First-principles data

Crystal & Theory & Remark & Substitutional S energy relative to the most stable S site there [eV] & E(S_Rh + V_Rh pair) − E(most stable S state there) [eV] & Relative energy of the S interstitial or interstitialcy, referenced to the most stable S state there [eV] \\
\hline
S diffusion along the Σ11 (113)[1-10] symmetric tilt grain boundary in fcc Rh & PBEsol & the same calculation in r2SCAN missed its lab check & 0.02 & 0.98 & 0.00 \\